{"compound": "aqueous oxidation of the Si-H bond in Si(OH)₃-H by H₂O₂ with HF", "system": "3 further explicit waters, etchant at 1 mol/L, its parts already together, multistep oxidation", "method": "DLPNO-CCSD(T)/CBS//B3LYP-D4 plus ωB97M-V/SMD solvation", "remark": "this method missed its lab check", "relative Gibbs energy of the pre-reactive complex (25 °C, separated reactants as zero) [kJ mol⁻¹]": 25.6, "activation free energy ΔG‡ from the isolated reactants to TS1 at 25 °C (H transfer with formation of the Si-O bond) [kJ mol⁻¹]": 72.8, "ΔG(separated reactants → intermediate adduct) at 25 °C [kJ mol⁻¹]": 69.2, "G(TS2) − G(separated reactants) for H–O bond making, Si–H and O–O bond breaking and H transfer at 25 °C [kJ mol⁻¹]": 117.6, "Gibbs free energy of the product complex relative to the separated reactants at 25 °C [kJ mol⁻¹]": -476.3}
{"compound": "aqueous Si-N bond scission in Si(OSiH₃)₂(NH₂)-NHSiH₃, a silicon oxynitride cluster, by HF in the presence of H₃PO₄", "system": "3 further explicit waters, etchant at 1 mol/L, its parts already together, associative path", "method": "LC-ωPBE-D3(BJ)/SMD//B3LYP-D4", "remark": "this method missed its lab check", "relative Gibbs energy of the pre-reactive complex (25 °C, separated reactants as zero) [kJ mol⁻¹]": -3.6, "Gibbs free energy of the first transition state (Si-O bond formation) relative to the separated reactants at 25 °C [kJ mol⁻¹]": 6.5, "G_rel of the 1st intermediate (adduct, T = 25 °C, referenced to separated reactants) [kJ mol⁻¹]": -27.6, "free energy at 25 °C of the second activated complex (2 hydrogen transfers) relative to the sum of the individual reactant free energies [kJ mol⁻¹]": -10.3, "free energy of intermediate 2 (an adduct) with respect to the isolated reactants at 25 °C [kJ mol⁻¹]": -34.3, "Gibbs free energy of TS3 (Si–F bond formation with H transfer) relative to the separated reactants at 25 °C [kJ mol⁻¹]": 2.0}
{"compound": "OH⁻ attack cleaving the Si–O bond of Si(CH₃)₂–O in the cyclic cluster Si(CH₃)₂O(SiH₂O)₃ modelling a low-k organosilicate, in aqueous solution", "system": "3 further explicit waters, etchant at 1 mol/L, associative path", "method": "ωB97M-V/C-PCM//B3LYP-D4", "remark": "this method missed its lab check", "relative Gibbs energy of the pre-reactive complex (25 °C, separated reactants as zero) [kJ mol⁻¹]": 37.9, "Gibbs free energy of the first transition state (Si-O bond formation) relative to the separated reactants at 25 °C [kJ mol⁻¹]": 65.4, "ΔG(separated reactants → intermediate adduct) at 25 °C [kJ mol⁻¹]": 42.3, "Gibbs energy at 25 °C of the second transition state, where the silicon–oxygen bond breaks, referenced to infinitely separated reactants [kJ mol⁻¹]": 50.1, "Gibbs free energy of the product complex relative to the separated reactants at 25 °C [kJ mol⁻¹]": -7.4}
{"compound": "acid hydrolysis of the Si–H bond in Si(OH)₃-H by aqueous H₃O⁺", "system": "3 further explicit waters, etchant at 1 mol/L, associative path", "method": "ωB97M-V/C-PCM//B3LYP-D4", "remark": "this method missed its lab check; probably too high, as the hydronium must stay beside the bond", "relative Gibbs energy of the pre-reactive complex (25 °C, separated reactants as zero) [kJ mol⁻¹]": 27.5, "G_rel of the 1st intermediate (adduct, T = 25 °C, referenced to separated reactants) [kJ mol⁻¹]": 62.2, "free energy of intermediate 2 (an adduct) with respect to the isolated reactants at 25 °C [kJ mol⁻¹]": 66.5, "Gibbs energy of the third transition state relative to the separated reactants (Si-H breaks and 2 H transfers, 25 °C) [kJ/mol]": 123.6}
{"compound": "the aqueous oxidation of the In-N bond of InCl2(H2O)-NH2 (a cluster model of InN) by H2O2", "system": "3 further explicit waters, etchant at 1 mol/L, multistep oxidation", "method": "LC-ωPBE-D3(BJ)/SMD//B3LYP-D4", "remark": "this method missed its lab check; includes the metal's uptake of water; the metal may hold too few waters", "relative Gibbs energy of the pre-reactive complex (25 °C, separated reactants as zero) [kJ mol⁻¹]": -1.3, "activation free energy ΔG‡ from the isolated reactants to TS1 at 25 °C (H transfer with formation of the In-O bond) [kJ mol⁻¹]": 36.9}
{"compound": "aqueous cleavage of the Si-O bond of Si(OH)3-OC(O)CH3 (a cluster model of deposited SiO2) by F⁻", "system": "3 further explicit waters, etchant at 1 mol/L, associative path", "method": "LC-ωPBE-D3(BJ)/SMD//B3LYP-D4", "remark": "this method missed its lab check", "relative Gibbs energy of the pre-reactive complex (25 °C, separated reactants as zero) [kJ mol⁻¹]": 11.0, "Gibbs free energy of the first transition state (Si-F bond formation) relative to the separated reactants at 25 °C [kJ mol⁻¹]": 35.7, "ΔG(separated reactants → intermediate adduct) at 25 °C [kJ mol⁻¹]": -0.2, "Gibbs energy at 25 °C of the second transition state, where the silicon–oxygen bond breaks, referenced to infinitely separated reactants [kJ mol⁻¹]": 6.2, "Gibbs free energy of the product complex relative to the separated reactants at 25 °C [kJ mol⁻¹]": -14.5}
{"compound": "SiF₃-OAl(OH)₃⁻ Si-O bond cleaved by HF in water (cluster model of Al silicate)", "system": "3 further explicit waters, etchant at 1 mol/L, associative path", "method": "ωB97M-V/C-PCM//B3LYP-D4", "remark": "this method missed its lab check; includes the metal's uptake of water; the metal may hold too few waters; forms with a further bridge, which can be much lower, were left out", "relative Gibbs energy of the pre-reactive complex (25 °C, separated reactants as zero) [kJ mol⁻¹]": -1.1, "Gibbs free energy of the first transition state (Si-F bond formation) relative to the separated reactants at 25 °C [kJ mol⁻¹]": 16.2, "G_rel of the 1st intermediate (adduct, T = 25 °C, referenced to separated reactants) [kJ mol⁻¹]": -11.1, "free energy at 25 °C of the second activated complex (2 hydrogen transfers) relative to the sum of the individual reactant free energies [kJ mol⁻¹]": 5.6, "free energy of intermediate 2 (an adduct) with respect to the isolated reactants at 25 °C [kJ mol⁻¹]": -6.4, "TS3 free energy referenced to the free reactants (Si-O bond making, 25 °C) [kJ mol⁻¹]": 3.9}
{"compound": "the aqueous cleavage of the Ge-Si bond of Ge(SiH3)(OH)2-SiH3 (a cluster model of SiGe) by water", "system": "no further explicit waters, etchant at 1 mol/L, direct path with no adduct", "method": "DLPNO-CCSD(T)/CBS//B3LYP-D4 plus ωB97M-V/SMD solvation", "remark": "this method missed its lab check", "relative Gibbs energy of the pre-reactive complex (25 °C, separated reactants as zero) [kJ mol⁻¹]": 12.0, "activation free energy with respect to the isolated reactants at 25 °C (Ge–Si scission with Ge–O formation and H transfer) [kJ mol⁻¹]": 195.2, "Gibbs free energy of the product complex relative to the separated reactants at 25 °C [kJ mol⁻¹]": -10.2}
{"compound": "aqueous Ga-N scission with the HF/H₃O⁺ pair as the etchant (Ga(NH₂)₂(NH₃)-NHGa(NH₂)₂(NH₃) cluster for GaN)", "system": "3 further explicit waters, etchant at 1 mol/L, its parts already together, a path on which the metal first binds the new group", "method": "PBE0-D3(BJ)/SMD//B3LYP-D4", "remark": "this method missed its lab check; includes the metal's uptake of water; the metal may hold too few waters; forms with a further bridge, which can be much lower, were left out", "relative Gibbs energy of the pre-reactive complex (25 °C, separated reactants as zero) [kJ mol⁻¹]": -293.2, "Gibbs free energy of the first transition state (Ga-F bond formation) relative to the separated reactants at 25 °C [kJ mol⁻¹]": -268.5, "G(intermediate) − G(separated reactants) at 25 °C (bond intact, new non-aqua ligand on the metal) [kJ mol⁻¹]": -310.2, "Gibbs energy at 25 °C of the second transition state, where the gallium–nitrogen bond breaks, referenced to infinitely separated reactants [kJ mol⁻¹]": -244.7, "Gibbs free energy of the product complex relative to the separated reactants at 25 °C [kJ mol⁻¹]": -315.0}
{"compound": "aqueous oxidation of the Si-Si bond of SiH(NH2)2-SiH3 (a cluster model of silicon-rich nitride) by H2O2", "system": "3 further explicit waters, etchant at 1 mol/L, multistep oxidation", "method": "r²SCAN-D4/SMD//B3LYP-D4", "remark": "this method missed its lab check", "relative Gibbs energy of the pre-reactive complex (25 °C, separated reactants as zero) [kJ mol⁻¹]": 10.5, "ΔG(separated reactants → intermediate adduct) at 25 °C [kJ mol⁻¹]": -22.4, "ΔG(TS2) vs. separated reactants (Si–O formation, Si–Si and O–O scission, H transfer, 25 °C) [kJ mol⁻¹]": -18.6, "Gibbs free energy of the product complex relative to the separated reactants at 25 °C [kJ mol⁻¹]": -567.7}
{"compound": "the aqueous cleavage of the Sn-O bond of Sn(OH)3-OSn(OH)2CH3 (a cluster model of a tin-oxo resist) by HF with H3O⁺", "system": "3 further explicit waters, etchant at 1 mol/L, its parts already together, a path on which the metal first binds the new group", "method": "ωB97M-V/C-PCM//B3LYP-D4", "remark": "this method missed its lab check; includes the metal's uptake of water; the metal may hold too few waters; forms with a further bridge, which can be much lower, were left out", "relative Gibbs energy of the pre-reactive complex (25 °C, separated reactants as zero) [kJ mol⁻¹]": -101.0, "activation free energy ΔG‡ from the isolated reactants to TS1 at 25 °C (H transfer with formation of the Sn-F bond) [kJ mol⁻¹]": -62.1, "G(intermediate) − G(separated reactants) at 25 °C (bond intact, new non-aqua ligand on the metal) [kJ mol⁻¹]": -138.6, "Gibbs energy at 25 °C of the second transition state, where the tin–oxygen bond breaks, referenced to infinitely separated reactants [kJ mol⁻¹]": -84.7, "Gibbs free energy of the product complex relative to the separated reactants at 25 °C [kJ mol⁻¹]": -119.2}
{"compound": "aqueous Mo-O scission with HF₂⁻ as the etching species (MoO₂(OH)-OMoO₂OH cluster for MoO₃)", "system": "6 further explicit waters, etchant at 1 mol/L, a path on which the metal first binds the new group", "method": "r²SCAN-D4/SMD//B3LYP-D4", "remark": "this method missed its lab check; includes the metal's uptake of water; the metal may hold too few waters; forms with a further bridge, which can be much lower, were left out", "relative Gibbs energy of the pre-reactive complex (25 °C, separated reactants as zero) [kJ mol⁻¹]": -28.6, "Gibbs free energy of the first transition state (Mo-F bond formation) relative to the separated reactants at 25 °C [kJ mol⁻¹]": -16.3, "free energy of intermediate 1 (bond not yet cleaved, new ligand other than water bound to the metal) at 25 °C with respect to the separated reactants [kJ mol⁻¹]": -50.1, "free energy of the second transition state (Mo–F bond formation and hydrogen transfer) with respect to the isolated reactants at 25 °C [kJ mol⁻¹]": -27.7, "relative Gibbs energy ΔG of INT2 (bond uncleaved, incoming non-water group bound to the metal, 25 °C, separated reactants as zero) [kJ mol⁻¹]": -64.6, "Gibbs energy ΔG of the Mo–O bond-breaking transition state TS3 at 25 °C referenced to infinitely separated reactants [kJ mol⁻¹]": -28.2}
{"compound": "the aqueous cleavage of the Ge-Ge bond of Ge(GeH3)3-GeH3 (a cluster model of germanium) by F⁻ with NH4⁺", "system": "3 further explicit waters, etchant at 1 mol/L, its parts already together, direct path with no adduct", "method": "ωB97M-V/SMD//B3LYP-D4", "remark": "this method missed its lab check", "relative Gibbs energy of the pre-reactive complex (25 °C, separated reactants as zero) [kJ mol⁻¹]": 27.0, "relative Gibbs energy ΔG of the intermediate (bond cleaved, incoming group bound to the central atom, 25 °C, separated reactants as zero) [kJ mol⁻¹]": 142.3, "Gibbs free energy of the second transition state (H transfer) relative to the separated reactants at 25 °C [kJ mol⁻¹]": 168.5, "Gibbs free energy of the product complex relative to the separated reactants at 25 °C [kJ mol⁻¹]": 67.3}
{"compound": "aqueous cleavage of the Si-P bond of SiF3-PH2 (a cluster model of phosphorus-doped silicon) by HF", "system": "3 further explicit waters, etchant at 1 mol/L, associative path", "method": "LC-ωPBE-D3(BJ)/SMD//B3LYP-D4", "remark": "this method missed its lab check", "relative Gibbs energy of the pre-reactive complex (25 °C, separated reactants as zero) [kJ mol⁻¹]": 36.6, "first transition-state Gibbs energy referenced to infinitely separated reactants (silicon–fluorine bond formation and 2 hydrogen transfers, 25 °C) [kJ mol⁻¹]": 37.7, "G_rel of the 1st intermediate (adduct, T = 25 °C, referenced to separated reactants) [kJ mol⁻¹]": 5.1, "free energy at 25 °C of the second activated complex (2 hydrogen transfers) relative to the sum of the individual reactant free energies [kJ mol⁻¹]": 25.7, "free energy of intermediate 2 (an adduct) with respect to the isolated reactants at 25 °C [kJ mol⁻¹]": -25.8, "TS3 free energy referenced to the free reactants (Si-O bond making, 25 °C) [kJ mol⁻¹]": -15.1}
{"compound": "H₃PO₄ attack on an AlCl₂(H₂O)-AsH₂ cluster representing AlAs with Al–As bond rupture in aqueous medium", "system": "3 further explicit waters, etchant at 1 mol/L, a path on which the metal first binds the new group", "method": "ωB97M-V/C-PCM//B3LYP-D4", "remark": "this method missed its lab check; includes the metal's uptake of water; the metal may hold too few waters", "relative Gibbs energy of the pre-reactive complex (25 °C, separated reactants as zero) [kJ mol⁻¹]": -10.1, "ΔG(TS1) vs. separated reactants (H transfer, 25 °C) [kJ mol⁻¹]": -4.0, "free energy of the first intermediate with respect to the isolated reactants, bond intact and no new non-aqua group on the metal, 25 °C [kJ mol⁻¹]": -77.3, "ΔG‡(TS2) with respect to the separated reactants for Al–O bond formation at 25 °C [kJ mol⁻¹]": -12.1, "relative Gibbs energy ΔG of INT2 (bond uncleaved, incoming non-water group bound to the metal, 25 °C, separated reactants as zero) [kJ mol⁻¹]": -101.1, "Gibbs energy ΔG of the Al–As bond-breaking transition state TS3 at 25 °C referenced to infinitely separated reactants [kJ mol⁻¹]": -103.2}
{"compound": "the aqueous cleavage of the Si-H bond of SiH2(OH)-H by OH⁻", "system": "3 further explicit waters, etchant at 1 mol/L, associative path", "method": "ωB97M-V/SMD//B3LYP-D4", "remark": "this method missed its lab check", "relative Gibbs energy of the pre-reactive complex (25 °C, separated reactants as zero) [kJ mol⁻¹]": -12.0, "activation free energy ΔG‡ from the isolated reactants to TS1 at 25 °C (H transfer with formation of the Si-O bond) [kJ mol⁻¹]": 42.8, "G_rel of the 1st intermediate (adduct, T = 25 °C, referenced to separated reactants) [kJ mol⁻¹]": 13.3, "Gibbs energy at 25 °C of the second transition state, where the silicon–hydrogen bond breaks, referenced to infinitely separated reactants [kJ mol⁻¹]": 44.2, "ΔG(IM2) relative to isolated reactants (bond cleaved, new group on central atom, T = 25 °C) [kJ mol⁻¹]": 14.8, "Gibbs free energy of TS3 (H transfer) relative to the separated reactants at 25 °C [kJ mol⁻¹]": 15.9}
{"compound": "aqueous cleavage of the Sn-O bond of Sn(CH3)2(OH)-OSn(OH)2CH3 (a cluster model of a tin-oxo resist) by F⁻", "system": "3 further explicit waters, etchant at 1 mol/L, a path on which the metal first binds the new group", "method": "PBE0-D3(BJ)/SMD//B3LYP-D4", "remark": "this method missed its lab check; includes the metal's uptake of water; the metal may hold too few waters; forms with a further bridge, which can be much lower, were left out", "relative Gibbs energy of the pre-reactive complex (25 °C, separated reactants as zero) [kJ mol⁻¹]": 16.0, "relative Gibbs free energy of TS1 (Sn-F bond making, Sn-O bond breaking, 25 °C, separated reactants = 0) [kJ mol⁻¹]": 22.5, "G(intermediate) − G(separated reactants) at 25 °C (bond intact, new non-aqua ligand on the metal) [kJ mol⁻¹]": 2.4, "Gibbs free energy of the product complex relative to the separated reactants at 25 °C [kJ mol⁻¹]": 17.3}
{"compound": "aqueous cleavage of the Si-N bond of SiCl(OH)2-NHSiH3 (a cluster model of nitride with leftover Cl) by F⁻ with NH4⁺", "system": "3 further explicit waters, etchant at 1 mol/L, its parts already together, associative path", "method": "LC-ωPBE-D3(BJ)/SMD//B3LYP-D4", "remark": "this method missed its lab check", "relative Gibbs energy of the pre-reactive complex (25 °C, separated reactants as zero) [kJ mol⁻¹]": 8.3, "Gibbs free energy of the first transition state (Si-F bond formation) relative to the separated reactants at 25 °C [kJ mol⁻¹]": 34.2, "G_rel of the 1st intermediate (adduct, T = 25 °C, referenced to separated reactants) [kJ mol⁻¹]": -5.2, "Gibbs free energy of the second transition state (H transfer) relative to the separated reactants at 25 °C [kJ mol⁻¹]": 53.3, "free energy of intermediate 2 (an adduct) with respect to the isolated reactants at 25 °C [kJ mol⁻¹]": 18.5, "Gibbs free energy of TS3 (H transfer) relative to the separated reactants at 25 °C [kJ mol⁻¹]": 23.1}
{"compound": "the aqueous oxidation of the Al-As bond of AlCl2(H2O)-AsH2 (a cluster model of AlAs) by H2O2", "system": "3 further explicit waters, etchant at 1 mol/L, multistep oxidation", "method": "ωB97M-V/SMD//B3LYP-D4", "remark": "this method missed its lab check; includes the metal's uptake of water; the metal may hold too few waters", "relative Gibbs energy of the pre-reactive complex (25 °C, separated reactants as zero) [kJ mol⁻¹]": 3.1, "ΔG(TS1) vs. separated reactants (H transfer, 25 °C) [kJ mol⁻¹]": 43.2, "free energy of the first intermediate with respect to the isolated reactants, bond intact and no new non-aqua group on the metal, 25 °C [kJ mol⁻¹]": -53.3, "ΔG‡(TS2) with respect to the separated reactants for Al–O bond formation at 25 °C [kJ mol⁻¹]": -13.8, "relative Gibbs energy ΔG of INT2 (bond uncleaved, incoming non-water group bound to the metal, 25 °C, separated reactants as zero) [kJ mol⁻¹]": -40.7, "free energy of the third transition state (2 hydrogen transfers) relative to the isolated reactants at 25 °C [kJ mol⁻¹]": -12.8}
{"compound": "reaction in which aqueous H₂O₂ retains its O–O bond while splitting the Ti–N bond of a TiF₃-NHTi(OH)₃ cluster mimicking an oxidized titanium nitride surface", "system": "3 further explicit waters, etchant at 1 mol/L, a path on which the metal first binds the new group", "method": "PBE0-D3(BJ)/SMD//B3LYP-D4", "remark": "this method missed its lab check; includes the metal's uptake of water; the metal may hold too few waters; forms with a further bridge, which can be much lower, were left out", "relative Gibbs energy of the pre-reactive complex (25 °C, separated reactants as zero) [kJ mol⁻¹]": -67.1, "Gibbs free energy of the first transition state (Ti-O bond formation) relative to the separated reactants at 25 °C [kJ mol⁻¹]": -41.8, "free energy of intermediate 1 (bond not yet cleaved, new ligand other than water bound to the metal) at 25 °C with respect to the separated reactants [kJ mol⁻¹]": -51.7, "Gibbs free energy of the second transition state (H transfer) relative to the separated reactants at 25 °C [kJ mol⁻¹]": -53.5, "relative Gibbs energy ΔG of INT2 (bond uncleaved, incoming non-water group bound to the metal, 25 °C, separated reactants as zero) [kJ mol⁻¹]": -75.1, "Gibbs free energy of TS3 (H transfer) relative to the separated reactants at 25 °C [kJ mol⁻¹]": -73.6}
{"compound": "the aqueous cleavage of the Zr-O bond of Zr(OH)3-OZr(OH)3 (a cluster model of ZrO2) by OH⁻", "system": "6 further explicit waters, etchant at 1 mol/L, hydrolysis", "method": "PBE0-D3(BJ)/SMD//B3LYP-D4", "remark": "this method missed its lab check; includes the metal's uptake of water; the metal may hold too few waters; forms with a further bridge, which can be much lower, were left out", "relative Gibbs energy of the pre-reactive complex (25 °C, separated reactants as zero) [kJ mol⁻¹]": -96.8, "G(TS) − ΣG(isolated reactants) for Zr–O bond cleavage at 25 °C [kJ mol⁻¹]": -59.5, "Gibbs free energy of the product complex relative to the separated reactants at 25 °C [kJ mol⁻¹]": -80.7}
{"compound": "reaction in water in which H₂O₂ oxidizes the Si–H bond of Si(SiH₃)₃–H (a molecular model of silicon)", "system": "2 further explicit waters, etchant at 1 mol/L, multistep oxidation", "method": "ωB97M-V/SMD//B3LYP-D4", "remark": "this method missed its lab check", "relative Gibbs energy of the pre-reactive complex (25 °C, separated reactants as zero) [kJ mol⁻¹]": 26.9, "Gibbs free energy of the first transition state (Si-O bond formation) relative to the separated reactants at 25 °C [kJ mol⁻¹]": 123.5, "ΔG(separated reactants → intermediate adduct) at 25 °C [kJ mol⁻¹]": 116.7, "G(TS2) − G(separated reactants) at 25 °C (TS2: H–O formation, Si–H and O–O cleavage) [kJ mol⁻¹]": 142.2, "Gibbs free energy of the product complex relative to the separated reactants at 25 °C [kJ mol⁻¹]": -380.9}
{"compound": "Zr-O bond breaking by H2O in the water-solvated ZrF₃-OZr(OH)₃ cluster model of ZrO₂", "system": "3 further explicit waters, in pure water, hydrolysis", "method": "LC-ωPBE-D3(BJ)/SMD//B3LYP-D4", "remark": "this method missed its lab check; includes the metal's uptake of water; the metal may hold too few waters; forms with a further bridge, which can be much lower, were left out", "relative Gibbs energy of the pre-reactive complex (25 °C, separated reactants as zero) [kJ mol⁻¹]": -107.0, "G(TS) − ΣG(isolated reactants) for Zr–O bond cleavage at 25 °C [kJ mol⁻¹]": -55.2}
{"compound": "hydrolysis of the Si-Si bond in SiH₂(SiH₃)-SiH₃ (a cluster model of silicon) in aqueous solution", "system": "4 further explicit waters, in pure water, direct path with no adduct", "method": "ωB97M-V/C-PCM//B3LYP-D4", "remark": "this method missed its lab check", "relative Gibbs energy of the pre-reactive complex (25 °C, separated reactants as zero) [kJ mol⁻¹]": 33.1, "free energy of activation (ΔG‡) measured from the separate reactants for Si-Si bond rupture accompanied by Si-O bond formation and 4 hydrogen transfers at 25 °C [kJ mol⁻¹]": 142.5, "Gibbs free energy of the product complex relative to the separated reactants at 25 °C [kJ mol⁻¹]": -40.1}
{"compound": "breaking of the Ge-O bond by aqueous F⁻ in germanium silicate modeled as the cluster GeF₃-OSi(OH)₃", "system": "3 further explicit waters, etchant at 1 mol/L, associative path", "method": "ωB97M-V/C-PCM//B3LYP-D4", "remark": "this method missed its lab check", "relative Gibbs energy of the pre-reactive complex (25 °C, separated reactants as zero) [kJ mol⁻¹]": 11.3, "G_rel of the 1st intermediate (adduct, T = 25 °C, referenced to separated reactants) [kJ mol⁻¹]": -88.8, "ΔG‡(TS2) with respect to the separated reactants for Ge–O bond formation at 25 °C [kJ mol⁻¹]": -72.7, "free energy of intermediate 2 (an adduct) with respect to the isolated reactants at 25 °C [kJ mol⁻¹]": -100.3, "free energy of the third transition state (2 hydrogen transfers) relative to the isolated reactants at 25 °C [kJ mol⁻¹]": -63.9, "ΔG(INT3, adduct) vs. separated reactants at 25 °C [kJ mol⁻¹]": -83.9}
{"compound": "Si-N bond breaking by acid hydrolysis (H₃O⁺ in water, Si3N4 cluster model Si(NH₂)₂(OH)-NHSiH₃)", "system": "1 further explicit water, etchant at 1 mol/L, associative path", "method": "PBE0-D3(BJ)/SMD//B3LYP-D4", "remark": "this method missed its lab check; with so few waters the separated reactants lie too high, so the etchant seems too reactive", "relative Gibbs energy of the pre-reactive complex (25 °C, separated reactants as zero) [kJ mol⁻¹]": -44.2, "Gibbs free energy of the first transition state (Si-O bond formation) relative to the separated reactants at 25 °C [kJ mol⁻¹]": -23.9, "G_rel of the 1st intermediate (adduct, T = 25 °C, referenced to separated reactants) [kJ mol⁻¹]": -32.7, "free energy at 25 °C of the second activated complex (2 hydrogen transfers) relative to the sum of the individual reactant free energies [kJ mol⁻¹]": -10.8, "free energy of intermediate 2 (an adduct) with respect to the isolated reactants at 25 °C [kJ mol⁻¹]": -95.3, "free energy of the third transition state (2 hydrogen transfers) relative to the isolated reactants at 25 °C [kJ mol⁻¹]": -8.7}
{"compound": "aqueous cleavage of the Si-O bond of Si(OH)₂-O in the ring Si(OH)₂O(SiH₂O)₂ (a cluster model of strained SiO₂) by H₃PO₄ with H₃O⁺", "system": "3 further explicit waters, etchant at 1 mol/L, its parts already together, associative path", "method": "ωB97M-V/C-PCM//B3LYP-D4", "remark": "this method missed its lab check", "relative Gibbs energy of the pre-reactive complex (25 °C, separated reactants as zero) [kJ mol⁻¹]": 41.8, "Gibbs free energy of the first transition state (Si-O bond formation) relative to the separated reactants at 25 °C [kJ mol⁻¹]": 72.3, "G_rel of the 1st intermediate (adduct, T = 25 °C, referenced to separated reactants) [kJ mol⁻¹]": 54.5, "free energy at 25 °C of the second activated complex (2 hydrogen transfers) relative to the sum of the individual reactant free energies [kJ mol⁻¹]": 75.9, "free energy of intermediate 2 (an adduct) with respect to the isolated reactants at 25 °C [kJ mol⁻¹]": 68.9, "G_rel of TS3 (breaking Si···O bond, 2 H transfers, zero at separated reactants, 25 °C) [kJ mol⁻¹]": 66.5}
{"compound": "HF attack on a HfF₃-OHf(OH)₃ cluster representing HfO₂ with Hf–O bond rupture in aqueous medium", "system": "3 further explicit waters, etchant at 1 mol/L, a path on which the metal first binds the new group", "method": "LC-ωPBE-D3(BJ)/SMD//B3LYP-D4", "remark": "this method missed its lab check; includes the metal's uptake of water; the metal may hold too few waters; forms with a further bridge, which can be much lower, were left out", "relative Gibbs energy of the pre-reactive complex (25 °C, separated reactants as zero) [kJ mol⁻¹]": -107.7, "activation free energy ΔG‡ from the isolated reactants to TS1 at 25 °C (H transfer with formation of the Hf-F bond) [kJ mol⁻¹]": -81.8, "G(intermediate) − G(separated reactants) at 25 °C (bond intact, new non-aqua ligand on the metal) [kJ mol⁻¹]": -169.7, "Gibbs energy at 25 °C of the second transition state, where the hafnium–oxygen bond breaks, referenced to infinitely separated reactants [kJ mol⁻¹]": -104.1, "Gibbs free energy of the product complex relative to the separated reactants at 25 °C [kJ mol⁻¹]": -127.7}
{"compound": "hydrolytic cleavage of the silicon–germanium bond of the SiGe model compound Si(OH)₃-GeH₃ by H₃O⁺ in aqueous acid", "system": "3 further explicit waters, etchant at 1 mol/L, associative path", "method": "ωB97M-V/C-PCM//B3LYP-D4", "remark": "this method missed its lab check; probably too high, as the hydronium must stay beside the bond", "relative Gibbs energy of the pre-reactive complex (25 °C, separated reactants as zero) [kJ mol⁻¹]": 25.6, "Gibbs free energy of the first transition state (Si-O bond formation) relative to the separated reactants at 25 °C [kJ mol⁻¹]": 87.7, "G_rel of the 1st intermediate (adduct, T = 25 °C, referenced to separated reactants) [kJ mol⁻¹]": 88.6, "Gibbs free energy ΔG at 25 °C of the second transition state, in which the Si–Ge bond breaks and H is transferred, referenced to infinitely separated reactants [kJ mol⁻¹]": 141.5, "ΔG(IM2) relative to isolated reactants (bond cleaved, new group on central atom, T = 25 °C) [kJ mol⁻¹]": 126.6, "Gibbs free energy of the product complex relative to the separated reactants at 25 °C [kJ mol⁻¹]": -41.6}
{"compound": "aqueous-phase Si–O bond cleavage by H2O in a Si(CH₃)(OH)₂-OSiH₃ cluster model of low-k organosilicate glass", "system": "4 further explicit waters, in pure water, associative path", "method": "r²SCAN-D4/SMD//B3LYP-D4", "remark": "this method missed its lab check", "relative Gibbs energy of the pre-reactive complex (25 °C, separated reactants as zero) [kJ mol⁻¹]": 4.8, "first transition-state Gibbs energy referenced to infinitely separated reactants (silicon–oxygen bond formation and 2 hydrogen transfers, 25 °C) [kJ mol⁻¹]": 80.0, "ΔG(separated reactants → intermediate adduct) at 25 °C [kJ mol⁻¹]": 84.2, "Gibbs free energy ΔG at 25 °C of the second transition state, in which the Si–O bond breaks and H is transferred, referenced to infinitely separated reactants [kJ mol⁻¹]": 87.6, "Gibbs free energy of the product complex relative to the separated reactants at 25 °C [kJ mol⁻¹]": 18.0}
{"compound": "the aqueous cleavage of the Sc-O bond of Sc(OH)F(H2O)-OSc(OH)2(H2O) (a cluster model of Sc2O3) by H2O2 (keeping its O-O bond)", "system": "3 further explicit waters, etchant at 1 mol/L, a path on which the metal first binds the new group", "method": "PBE0-D3(BJ)/SMD//B3LYP-D4", "remark": "this method missed its lab check; includes the metal's uptake of water; the metal may hold too few waters; forms with a further bridge, which can be much lower, were left out", "relative Gibbs energy of the pre-reactive complex (25 °C, separated reactants as zero) [kJ mol⁻¹]": -60.3, "Gibbs free energy of the first transition state (Sc-O bond formation) relative to the separated reactants at 25 °C [kJ mol⁻¹]": -33.7, "free energy of intermediate 1 (bond not yet cleaved, new ligand other than water bound to the metal) at 25 °C with respect to the separated reactants [kJ mol⁻¹]": -62.6, "relative Gibbs energy ΔG of INT2 (bond uncleaved, incoming non-water group bound to the metal, 25 °C, separated reactants as zero) [kJ mol⁻¹]": -68.8, "Gibbs energy ΔG of the Sc–O bond-breaking transition state TS3 at 25 °C referenced to infinitely separated reactants [kJ mol⁻¹]": -38.1, "Gibbs free energy of the product complex relative to the separated reactants at 25 °C [kJ mol⁻¹]": -51.1}